DFT results

Compound & Space group & System & Functional & Remark & Result \\
\hline
W3Mo & I4/mmm & (100) surface, 8.9 Å film & DFT-r2SCAN & - & computed bandgap energy 0.00 eV \\
chalcopyrite BeGeAs$_{2}$ & - & - & DFT-PBEsol & - & m$_{h}$* (harmonic average over directions) 0.176 m_0; G$_{VRH}$ 52.93 GPa; VRH-averaged elastic modulus E 128.8 GPa; single-crystal elastic constant C11 126.7 GPa; single-crystal elastic constant C12 51.32 GPa; single-crystal elastic constant C13 49.14 GPa \\
monoclinic HfTiSe$_{2}$Te$_{2}$ & Cm & atomically thin sheet, 3 monolayers & DFT (LDA) & - & D(E) averaged from about 0.2 eV below to about 0.2 eV above E$_{F}$ 0.275 states/eV per atom \\
NiAuSnSb & - & (11$\bar{2}$0) slab, thickness ≈ 10 Å, indices referred to the ordered cell, Pb substituted for the outermost Sn & DFT-r2SCAN & - & D(E) averaged from about 0.2 eV below to about 0.2 eV above E$_{F}$ 0.502 states/eV per atom \\
Sc4Sb3Se & Pmm2 & S substituting for Se, 1 in 4 & DFT-r2SCAN & - & D(E) averaged from about 0.4 eV below to about 0.4 eV above E$_{F}$ 0.376 states/eV per atom \\
SrCaAg2 & Pmma & neutral Ag vacancy (next to 2 Ag, 6 Ca and 1 Sr), 32-atom cell, from the pure elements & DFT-r2SCAN & - & ΔE$_{f}$ 0.84 eV \\
hexagonal Ta$_{4}$Cu$_{3}$ & P6/mmm & neutral missing copper atom, 28 atoms per supercell & DFT-r2SCAN & doubtful: the result may have an error that comes from the set-up or the analysis & average displacement of first-nearest-neighbor atoms away from the defect site -0.048 Å \\
orthorhombic TaW$_{2}$Mo & Pmmm & neutral missing tungsten atom (next to 4 Mo and 4 W), 32 atoms per supercell & DFT-PBEsol & - & D(E) averaged from about 0.4 eV below to about 0.4 eV above E$_{F}$ 0.593 states/eV per atom \\
ZrNb4Mn5 & P4/mmm & (110) surface, 6.5 Å film & DFT-HSE06 & - & D(E) averaged from about 0.2 eV below to about 0.2 eV above E$_{F}$ 0.479 states/eV per atom; near-E$_{F}$ spin polarization -16.85 %; maximum local spin moment 3.481 μB \\
rhombohedral Ba$_{2}$LaTaO$_{6}$ & R$\bar{3}$ & - & HISS & - & computed largest energy gap near the Fermi level 5.929 eV; computed ε(lowest unoccupied) − ε(highest occupied) 5.929 eV \\
Hg2SiS4 & I-42m & (100) surface, 8.7 Å film & DFT-r2SCAN & - & ionisation energy 6.48 eV \\
Zr3TiSeTe7 & P3m1 & neutral Se-on-Te antisite (site 7 of 7), 36-atom cell, from the pure elements & rVV10 & - & ΔE$_{f}$ -0.43 eV \\
tetragonal Zn$_{4}$SiGeSe$_{8}$ & I$\bar{4}$ & - & DFT-r2SCAN & - & effective mass of electrons 0.41 m_0 \\
orthorhombic MgVO$_{3}$ & Cmcm & antimony atom occupying a vanadium lattice site, sublattice concentration 1/6 & DFT-HSE06 & - & computed ε(lowest unoccupied) − ε(highest occupied) 1.467 eV; total spin magnetic moment of the cell 4 μB; maximum local spin moment 1.030 μB \\
hexagonal BaPt(11$\bar{2}$0) surface & P6$_{3}$/mmc & d$_{slab}$ = 7.5 Å & DFT-PBEsol & - & surface formation energy 0.77 J/m² \\
cubic NaReF$_{6}$(001) surface & Fm$\bar{3}$m & d$_{slab}$ = 8.4 Å & DFT-HSE06 & doubtful & computed bandgap energy 1.90 eV \\